Compound & Case & Theory & Remark & Result \\
\hline
am-InGaZnO4 with a surface OH concentration of 6.9 per nm² & surface Ga atom (bonded to 5 O; 4.4 Å below the adsorbate-free surface's top heavy atom) beside intact adsorbed SiHCl3, surface coverage 0.86 nm⁻² & r2SCAN ΔSCF on r2SCAN+rVV10 geometries & its lab check passed, but had no case like this; one small patch, and a learned potential made the glass; the surface is metastable, as it has a lower form; at best metastable, as a reacted form is lower; a bond of the surface opens & Ga 2p3/2 binding energy shift relative to the substrate peak 0.11 eV; initial-state contribution to the Ga 2p3/2 core-level shift relative to the substrate peak -0.03 eV; final-state contribution to the Ga 2p3/2 core-level shift relative to the substrate peak 0.14 eV \\
SiOCH model surface of methylated a-SiO2 (2.8 Si-CH3/nm², 1.4 OH/nm²) & reaction O-H* + Ru(chd)(CO)3 → O-Ru(CO)3(chd·H)* (Ru(chd)(CO)3 = tricarbonyl(1,3-cyclohexadiene)ruthenium), 10 Pa gas pressure, 1.45 nm² cell & transition-state theory on optB88-vdW//r2SCAN+rVV10 & r2SCAN+rVV10 missed its lab check on sticking probabilities; one patch of a glass that a learned potential made; the product can fall back, so it assumes a further step that takes 1 s; the slab may have a lower form & log10(r_net / s⁻¹) per site at 150 °C, competing reactions neglected -9.1; log10(r_net / s⁻¹) per site at 250 °C, competing reactions neglected -10.3; log10(r_net / s⁻¹) per site at 350 °C, competing reactions neglected -11.2; log10(r_net / s⁻¹) per site at 450 °C, competing reactions neglected -11.8 \\